Computed values

Calculations on Cl on C's site next to interstitial O in 4H-SiC (space group P63mc) (4H polytype, charge +1, Cs symmetry, atom: the defect's O, with 2 Si as neighbours) with DFT-r2SCAN (remark: the structure may be metastable in r2SCAN; may depend on the cell's size and k-points) yield an Einstein frequency along the stiffest axis (all other atoms fixed) of 962 1/cm, a single-atom vibrational frequency along the axis of intermediate stiffness with all other atoms frozen of 486 1/cm and an Einstein wavenumber along the softest principal axis (all other atoms fixed) of 313 1/cm.